DFT results

Crystal & Case & Method & Remark & ω$_{harm}$ [cm⁻¹] \\
\hline
AlN(10-10), with one NH2 on each top Al and one H on each top N & band of the Al-N stretch of NH2 bonded to Al (one mode per cell) at the reacting site after the step N-H* + SiMe3(NMe2) → N-SiMe3* + HNMe2, 0.9 nm² cell & rev-vdW-DF2 & the product may have lower forms & 705 \\